First-principles data

The (110) surface of CrTiZrN3 (I4mm) (8.7 Å film) was studied in PBEsol, where its work function φ equals 2.99 eV. Within optB86b-vdW, a (001)-oriented ScAu4 surface (I4/m) (8.1 Å thin film) is found to have a work function φ of 4.57 eV. A (100)-oriented film of Fe2CoPdNi2 (about 11 Å thick, orientation given in the ordered crystal's axes, with iridium in place of the outermost nickel) was studied in r²SCAN, where its work function φ equals 4.73 eV. The (001) surface of Zr3Zn2O (P4132) (7.2 Å film) was studied in LDA, where its work function φ equals 3.73 eV. Within HSE06, a (11-20)-oriented film of La2PtPd (~8 Å slab cut parallel to {110} of the cubic parent structure, with Lu occupying the outermost La sites) is found to have a work function φ of 3.68 eV. a (110)-oriented WRhPt3Ni surface (Cmcm) (8.1 Å thin film) was studied in HSE06 (remark: doubtful), where its work function φ equals 4.89 eV. A (10-10)-oriented film of Y3PTe2 (about 11 Å thick, orientation given in the ordered crystal's axes, with sulfur in place of the outermost tellurium) was studied in HISS, where its work function φ equals 3.26 eV. a (010)-oriented Sc5SeS5 surface (P-1) (10.9 Å thin film) was studied in WC, where its work function φ equals 3.56 eV. The (10-10) surface of Y2Ni3Cu (P63/mmc) (8.8 Å film) was studied in r²SCAN, where its work function φ equals 3.10 eV. Within HSE06, a (100)-oriented film of NbPd (about 9 Å thick, orientation given in the ordered crystal's axes, with hafnium in place of the outermost niobium) is found to have a work function φ of 4.09 eV. Within LDA, the (010) surface of Cd4S3Se (C2/m) (5.8 Å film) is found to have a work function φ of 5.25 eV. The neutral point defect Va_Se in a sheet of HfVS2Se2 (36-atom host supercell) was studied in LDA (remark: doubtful), where its work function φ equals 5.39 eV.